Computed values

At the DFT-PBE level, hexagonal NiSi [P6_3/mmc, no. 194] (starting model isostructural with NiAs) shows an electronic DOS in a window of about ±0.2 eV centered on the Fermi energy of 0.419 states/eV per atom.
At the DFT-PBEsol level, hcp Hf [P6_3/mmc, no. 194] ([11-20] axis strained uniaxially by +1%) shows an electronic DOS in a window of about ±0.2 eV centered on the Fermi energy of 0.796 states/eV per atom and a mean Fermi velocity ⟨vF⟩ of 3.976 10⁵ m/s.